Calculated properties

| formula | space group | system | method | remark | result | lab value |
|---|---|---|---|---|---|---|
| MgTiO3 | P-1 | neutral Ti vacancy, 30-atom cell | DFT (PBEsol) | - | calculated widest gap in the density of states around EF 2.838 eV; calculated E_LUMO − E_HOMO 0.018 eV | undoped MgTiO3 (R-3): band gap = 3.7 eV (298 K) |
| MoAl₄ | Cm | Bi dopant on a Mo site (11-fold site), substitution level 1/6 | DFT-LDA | doubtful: it includes the strain energy of another functional's geometry | substitution energy E_sub 3.65 eV | - |
| La₃CoGaS₇ | P6₃ | neutral S vacancy (site 3 of 3), calculated in a cell of 24 atoms | HSE06 hybrid DFT | - | calculated widest gap in the density of states around EF 1.294 eV; calculated E_LUMO − E_HOMO 1.294 eV; net spin magnetic moment per cell 6 μ_B; highest spin magnetic moment among all atomic sites 2.614 μ_B | - |
| alamosite (lead metasilicate) | - | neutral native O interstitial, calculated in a cell of 60 atoms | HSE06 hybrid DFT | - | calculated widest gap in the density of states around EF 4.240 eV; calculated E_LUMO − E_HOMO 4.240 eV | - |